{"formula": "Cu transport along the Σ11 (113)/[1-10] symmetric tilt grain boundary in face-centred cubic Ir", "xc": "RPBE", "remark": "the same calculation in r2SCAN missed its lab check", "energy barrier for migration along [1-10] of the pair formed by Cu on an Ir site and an Ir vacancy [eV]": 1.23, "energy barrier for migration along [33-2] of the pair formed by Cu on an Ir site and an Ir vacancy [eV]": 2.25}